crystal, space group, system, theory, remark, result
HfZrO4, Pc, "interstitial O next to interstitial O, polar orthorhombic phase, Hf and Zr in alternate (001) planes, charge +1, spin 1/2, about C1 symmetry, nucleus: O with 2 Hf at 2.04 to 2.15 Å and 1 Zr at 2.19 Å, 2.44 Å from the atom with the most spin", r2SCAN on HSE06 geometries, this charge is never the stable one, quadrupole coupling eQVzz/h of ¹⁷O 1.01 MHz; net spin on the atom (in its Voronoi cell) 0.074 electrons
low quartz (SiO2), -, "complex of a substitutional N impurity at the O site and a substitutional As impurity at the Si site, charge +1, spin 1/2, about C1 symmetry, nucleus: O with 1 Si at 1.67 Å and 1 As at 1.68 Å, 2.75 Å from the atom with the most spin", r2SCAN on HSE06 geometries, -, quadrupole coupling eQVzz/h of ¹⁷O -8.45 MHz; net spin on the atom (in its Voronoi cell) 0.029 electrons
rutile (TiO2), -, "vacancy on the O sublattice, charge 0, spin 1, about C1 symmetry, nucleus: O with 3 Ti at 1.87 to 2.03 Å, 2.03 Å from the atom with the most spin, the lower in isotropic coupling's size of 2 such", PBEsol on HSE06 geometries, "the sign means little, as η is near 1", quadrupole coupling eQVzz/h of ¹⁷O -1.15 MHz
beta-Ga2O3, C2/m, "interstitial Ga, charge +2, spin 1/2, about Cs symmetry, nucleus: O with 3 Ga at 1.82 to 1.84 Å, 1.82 Å from the atom with the most spin", r2SCAN on HSE06 geometries, this charge is never the stable one, quadrupole coupling eQVzz/h of ¹⁷O 6.04 MHz; net spin on the atom (in its Voronoi cell) 0.055 electrons
ZnO, -, "complex of a vacancy on the Zn sublattice and a substitutional F impurity at the O site, charge 0, spin 1/2, about C1 symmetry, nucleus: O with 3 Zn at 2.00 to 2.01 Å, with the most spin", r2SCAN on HSE06 geometries, -, quadrupole coupling eQVzz/h of ¹⁷O -5.99 MHz; net spin on the atom (in its Voronoi cell) 0.527 electrons
baddeleyite (ZrO2), -, "substitutional La impurity at the Zr site, charge 0, spin 1/2, about C1 symmetry, nucleus: O with 2 Zr at 2.05 to 2.12 Å, 1 O at 2.10 Å and 1 La at 2.37 Å, with the most spin", r2SCAN on HSE06 geometries, "a lower, rearranged state exists", quadrupole coupling eQVzz/h of ¹⁷O -7.43 MHz; net spin on the atom (in its Voronoi cell) 0.463 electrons
A-La2O3, -, "oxygen divacancy, charge +1, spin 1/2, on the O site with 6 La at a mean 2.73 Å and the O site with 4 La at a mean 2.39 Å, about Cs symmetry, nucleus: O with 6 La at 2.59 to 2.82 Å, 2.59 Å from the atom with the most spin", r2SCAN on HSE06 geometries, -, quadrupole coupling eQVzz/h of ¹⁷O 0.49 MHz; net spin on the atom (in its Voronoi cell) 0.007 electrons
bixbyite In2O3, Ia-3, "N in an interstitial position, charge +1, spin 1, about C1 symmetry, nucleus: O with 4 In at 2.17 to 2.23 Å, 2.72 Å from the atom with the most spin", r2SCAN on HSE06 geometries, "the sign means little, as η is near 1", quadrupole coupling eQVzz/h of ¹⁷O -1.37 MHz
monoclinic HfO2, -, "substitutional Cu impurity at the Hf site, charge +1, spin 1, about C1 symmetry, nucleus: O with 3 Hf at 2.07 to 2.17 Å and 1 O at 2.30 Å, 4.97 Å from the atom with the most spin", r2SCAN on HSE06 geometries, "a lower, rearranged state exists; the ground state is unsure", quadrupole coupling eQVzz/h of ¹⁷O -3.36 MHz; net spin on the atom (in its Voronoi cell) 0.242 electrons
MgO, Fm-3m, "B on Mg's site, charge 0, spin 1/2, about C3v symmetry, nucleus: O with 5 Mg at 1.96 to 2.06 Å, 2.76 Å from the atom with the most spin, mean of 3 alike", r2SCAN on HSE06 geometries, -, quadrupole coupling eQVzz/h of ¹⁷O 1.52 MHz; net spin on the atom (in its Voronoi cell) 0.040 electrons
alpha-quartz GeO2, -, "vacancy on the Ge sublattice, charge -3, spin 1/2, about C1 symmetry, nucleus: O with 2 Ge at 1.73 to 1.89 Å, part of the defect, 3.89 Å from the atom with the most spin", r2SCAN on HSE06 geometries, this charge is never the stable one, quadrupole coupling eQVzz/h of ¹⁷O -6.04 MHz; net spin on the atom (in its Voronoi cell) 0.000 electrons
monoclinic InGaZnO4, P2/m, "substitutional Co impurity at the Ga site, Ga and Zn ordered in rows, charge +1, spin 3/2, about Cs symmetry, nucleus: O with 1 Co at 1.84 Å, 1 Ga at 1.93 Å and 1 Zn at 2.04 Å, 1.84 Å from the atom with the most spin, mean of 2 alike", r2SCAN on HSE06 geometries, the ground state is unsure, quadrupole coupling eQVzz/h of ¹⁷O 4.87 MHz; net spin on the atom (in its Voronoi cell) 0.226 electrons